GGA-PBE predicts that monoclinic AlTaO₄ (C2/m) (+4.5% [010] uniaxial strain) has a maximum distance from Al to its first-shell neighbors of 2.035 angstrom and a mean lateral strain ε_lat of -1.031 %.
DFT-LDA gives monoclinic ordered LaGa₀.₅Al₀.₅O₃ (C2/m) ((001) in-plane biaxial strain of +1%) a maximum distance from Al to its first-shell neighbors of 1.896 angstrom and a strain perpendicular to the (001) plane of -0.621 %.
r2SCAN+D3(BJ) gives monoclinic ordered AlTe₀.₂₅Se₀.₃₇₅S₀.₃₇₅ (Cm) ((100) in-plane biaxial strain of -1.5%) a maximum distance from Al to its first-shell neighbors of 2.608 angstrom and a strain perpendicular to the (100) plane of 0.942 %.
GGA-PBEsol gives orthorhombic CuAl₄ (Ccce) (under an applied pressure of 7.5 GPa) a maximum distance from Al to its first-shell neighbors of 2.986 angstrom and a relative volume change of -7.468 %.
GGA-PBE gives triclinic Mn₄Al₁₁ ((100) in-plane biaxial strain of +1.2%) a maximum distance from Al to its first-shell neighbors of 3.006 angstrom and a strain perpendicular to the (100) plane of -0.654 %.
GGA-PBEsol predicts that orthorhombic InGaAlN₃ (Cmc2₁) has a maximum distance from Al to its first-shell neighbors of 1.917 angstrom.
GGA-PBE gives orthorhombic Pt₄Ni₂CuAgAl₈ (Imm2) ((001) in-plane biaxial strain of +2%) a maximum distance from Al to its first-shell neighbors of 3.300 angstrom and a strain perpendicular to the (001) plane of -2.854 %.
GGA-PBE gives orthorhombic InGaAlP₃ (Imm2) a maximum distance from Al to its first-shell neighbors of 2.401 angstrom.